VCrO$_4$ (I4$_1$md) by GGA-PBE → magnetic moment per atom 0.50 μB per atom
Ac$_2$K$_3$Te$_4$I (R$\bar{3}$m) by r2SCAN+rVV10 → magnetic moment per atom 0.00 μB per atom
F$_{2}$I$_{2}$Ti (R3) by r2SCAN+rVV10 → magnetic moment per atom 0.00 μB per atom
Ni$_4$Hf$_3$Tb (Pmm2) by r²SCAN (remark: 4f moments left out) → magnetic moment per atom 0.00 μB per atom
FeMnAs (Pnma) by r²SCAN (remark: the magnetic order is undecided) → magnetic moment per atom 1.33 μB per atom
IrTh$_2$Cl$_2$ (P$\bar{3}$m1) by r2SCAN+rVV10 → magnetic moment per atom 0.00 μB per atom
LaSbAs (P4/nmm) by r2SCAN+rVV10 → magnetic moment per atom 0.00 μB per atom
Cs2I3 (P-3m1) by r2SCAN+rVV10 → magnetic moment per atom 0.00 μB per atom
Li$_5$O$_3$F (P3m1) by r2SCANh → magnetic moment per atom 0.00 μB per atom
PdFeRbF$_6$ (R$\bar{3}$m) by r2SCAN+U → magnetic moment per atom 0.00 μB per atom
Lu$_3$O$_4$I (Cmcm) by GGA-PBE → magnetic moment per atom 0.00 μB per atom
ordered In$_{0.2}$Al$_{0.8}$Sb (I$\bar{4}$) by r²SCAN → magnetic moment per atom 0.00 μB per atom